First-principles data

Task: estimate the PBEsol+SOC result for TiCu2Al [Fm-3m].
Answer: enthalpy of formation -0.3 eV per atom

Q: What does HSE06 give for the Fe-Co-Zn compound Fe₂CoZn [P4mm]?
A: The enthalpy of formation is -0.1 eV per atom.

Task: estimate the r2SCAN result for Cs₂GeCl₂Br₂ [I4/mmm].
Answer: reciprocal of the direction-averaged inverse hole effective mass 0.263 m_e

Q: What does GLLB-SC give for strontium arsenide (Sr₃As₂) [P3̄m1]?
A: The electron band mass is 0.45 m_e.